Simulation summary

corundum (Al2O3), Be_Al, defect charge +2, C3 point symmetry by PBEsol at r²SCAN's lattice (remark: the ground state's spin is unsure) → mean separation of the defect's beryllium atom from 3 neighbouring oxygen atoms 1.587 Å
β-Ga2O3, Be_Ga–Cl_O, net charge +2, Ga and O sites with coordination numbers 4 and 3 respectively, defect symmetry C1 by RPBE at r²SCAN's lattice (remark: the ground state's spin is unsure) → mean separation of the defect's beryllium atom from 3 neighbouring oxygen atoms 1.589 Å, bond length r(Cl–O) in the defect centre 1.703 Å